Computed values

| compound | space group | system | functional | remark | result |
|---|---|---|---|---|---|
| YAl | Cmcm | - | HSE06 | doubtful: it includes the strain energy of another functional's geometry | heat of formation -0.5 eV atom⁻¹ |
| Ti₄WGe₃ | I4/mcm, no. 140 | (101) surface plane, film 6.8 angstroms in thickness | r2SCAN+SOC | - | density of states within about 0.2 eV of the Fermi energy 0.919 states/eV per atom |
| Cu2RhSe4 | P2/m | (001) surface, 5.7 Å film | HSE06 | - | calculated E_gap 0.0 eV |
| MnFe₂Ni₃ | Amm2, no. 38 | - | PET-OMat-S (machine-learned potential) | - | shear modulus (VRH average) 68.16 GPa; E_VRH 168.3 GPa; Poisson's ratio (Hill) 0.235; longitudinal wave speed cL in a polycrystal 4.842 km s⁻¹; vt (polycrystal) 2.850 km s⁻¹; Debye temperature ΘD from the average sound velocity 419.0 K |
| Pt2S2SeTe | P2/m | neutral Pt vacancy (next to 4 S and 2 Se), 24-atom cell, from the pure elements | rVV10 | - | formation enthalpy 2.1 eV |
| MgRh₂ | Fd3̄m, no. 227 | - | MS0 | - | density of states within about 0.4 eV of the Fermi energy 0.885 states/eV per atom |
| Co₂Ge (dicobalt germanide) | P4/nmm, no. 129 | neutral Ge-on-Co antisite defect (9-fold site), 24-atom host supercell | PBEsol | - | density of states within about 0.4 eV of the Fermi energy 1.060 states/eV per atom; spin polarization near EF -48.20 %; net μ_spin per cell 10.86 Bohr magnetons; largest local magnetic moment (spin contribution) 1.058 Bohr magnetons |
| MgZn3Se3Te | R3m | (11-20) surface, 4.1 Å film | HSE06 | - | mean nearest-neighbour (NN) spacing 2.429 Å; height difference between the highest and lowest nuclei in the film 2.651 Å; shortest interatomic distance 2.384 Å |
| Sc₃MoN₄ | P2/c, no. 13 | (110) surface plane, film 7.9 angstroms in thickness | PET-OMAD-S (machine-learned potential) | - | surface energy 2.1 J m⁻² |
| Co₂PtTe₆ | P3̄1m, no. 162 | - | r2SCAN | - | cell volume per atom 24 A^3/atom |
| MgFe₃C | Pm3̄m, no. 221 | - | SevenNet-0 (machine-learned potential) | - | longitudinal wave speed cL in a polycrystal 6.595 km s⁻¹; vt (polycrystal) 3.375 km s⁻¹; Debye temperature ΘD from the average sound velocity 505.0 K |
| Zr3In2Al | P4/mmm | - | TM | - | density of states within about 0.4 eV of the Fermi energy 0.703 states/eV per atom |
| InSiTe₃ | P3̄1m, no. 162 | - | HISS | - | calculated maximum gap around the Fermi energy 1.108 eV; calculated E_LUMO − E_HOMO 1.108 eV |
| CaLaAuZn | F4̄3m, no. 216 | (110) surface plane, film 10.3 angstroms in thickness | HISS+SOC | doubtful: it includes the strain energy of another functional's geometry | surface energy 0.8 J m⁻² |
| Lu2CAt2 | P-3m1 | sheet, 1 layer | HSE06+D3 | - | calculated lowest direct bandgap 1.812 eV |
| RbKMg₂H₆ | P4/mmm, no. 123 | neutral H vacancy (site 2 of 3), 40-atom host supercell | rSCAN | - | net μ_spin per cell 1 Bohr magnetons; largest local magnetic moment (spin contribution) 0.035 Bohr magnetons |